We ran DFT-r2SCAN on Nb5Mn4P4 [I4/m] and found that its ħω_p is 2.03 eV, its square root of the mean-square Fermi velocity is 1.99 ×10⁵ m/s, its ρ_0λ product is 25.6 ×10⁻¹⁶ Ω m², its lowest free-carrier plasma energy is 1.90 eV, its ω_p,max is 2.27 eV and its ρλ along the most favorable axis is 21.8 ×10⁻¹⁶ Ω m².
When MnCo2 [P-3m1, #164] is calculated with DFT-r2SCAN, the reflectivity (450 nm) is 53 %, the reflectivity (550 nm) is 55 %, the reflectivity (633 nm) is 57 % and the reflectivity (650 nm) is 58 %.
We ran r²SCAN shifted to the HSE06 gap on Ba2TaO3N [Immm, #71] and found that its refractive index along the a axis at 589 nm is 2.22, its index of refraction for b-polarized light (589 nm) is 2.76 and its refractive index n_c at 589 nm is 2.26.
We ran DFT-r2SCAN on Pd5PtBi2 [Pbam, #55] and found that its worst-axis ρ_0λ is 14.8 ×10⁻¹⁶ Ω m².
When In2CrPuO8 [Cmmm, #65] is calculated with DFT-r2SCAN, the cell volume per atom is 12.3 Å³/atom.
When Rb2Na2CeS4 [C2/m, #12] is calculated with r²SCAN+rVV10, the formation energy from the elements is -1.58 eV/atom.
We ran DFT-r2SCAN on Sr2DyNbO6 [P21/c] and found that its electron effective mass for density of states calculations is 0.99 m_e, its effective density of states for electrons at room temperature is 2.5e+19 cm^-3, its energy separation to the next conduction band is 0.06 eV, its effective mass (holes) is 6.2 m_e, its m_h* (DOS) is 15 m_e and its VB effective density of states at room temperature is 1.4e+21 cm^-3.
When TeSe3O [P1] is calculated with r²SCAN+rVV10, the 44 component of the elastic stiffness tensor in Voigt notation is 10.1 GPa, the 55 component of the elastic stiffness tensor in Voigt notation is 16.4 GPa, the 66 component of the elastic stiffness tensor in Voigt notation is 11.6 GPa, the 14 component of the elastic stiffness tensor in Voigt notation is 2.1 GPa, the 15 component of the elastic stiffness tensor in Voigt notation is -1.2 GPa and the 16 component of the elastic stiffness tensor in Voigt notation is 3.8 GPa.
We ran DFT-r2SCAN on Y2CuZn3Ga4 [P-4m2, #115] and found that its electric field gradient V_zz at Y is 3.92 ×10²¹ V/m², its EFG asymmetry parameter η at the Y site is 0.19, its electric field gradient V_zz at Cu is -1.17 ×10²¹ V/m², its EFG asymmetry parameter η at the Cu site is 0.00, its magnitude of C_Q(Cu) is 6.24 MHz and its highest-frequency Cu NQR line is 3.12 MHz.
When YAuSe2 [Pc] is calculated with DFT-r2SCAN, the effective hole mass parallel to b is 0.36 m_e, the m_h* along c is 0.38 m_e and the effective mass of holes normal to the (100) plane is 4.2 m_e.
When Li9Mg3(PO4)4F3 [P63] is calculated with DFT-r2SCAN, the P–O nearest-neighbor distance is 1.53 Å, the Li–F nearest-neighbor distance is 1.88 Å, the Li–O nearest-neighbor distance is 1.93 Å and the Mg–O nearest-neighbor distance is 2.02 Å.
We ran DFT-r2SCAN on CaAgScSe3 [P21/m, #11] and found that its electric field gradient V_zz at Ag is 5.33 ×10²¹ V/m², its EFG asymmetry parameter η at the Ag site is 0.53, its electric field gradient V_zz at Ca is -1.22 ×10²¹ V/m², its EFG asymmetry parameter η at the Ca site is 1, its magnitude of C_Q(Ca) is 1.20 MHz and its highest-frequency Ca NQR line is 0.231 MHz.